DFT results

## rhombohedral Sc4Pd2AuGa (10-10) (#166), film 4.0 angstroms in thickness
DFT-r2SCAN results
DOS near E_F (about ±0.2 eV): 0.945 states/eV per atom

## tetragonal Mn2Ga5 (100) (#127), film 4.3 angstroms in thickness
DFT-r2SCAN results
DOS near E_F (about ±0.2 eV): 0.511 states/eV per atom
largest local spin magnetic moment μ_spin: 3.838 μ_B

## hexagonal Mn3Ge (#194)
DFT-PBEsol results
DOS near E_F (about ±0.2 eV): 1.264 states/eV per atom
spin polarization near E_F: 52.48 %
largest local spin magnetic moment μ_spin: 1.471 μ_B
measured: ordered moment 2 μB (hexagonal, for Mn, neutron diffraction)

## L10 VPt (110), film 5.7 angstroms in thickness
DFT-PBEsol results
DOS near E_F (about ±0.2 eV): 1.097 states/eV per atom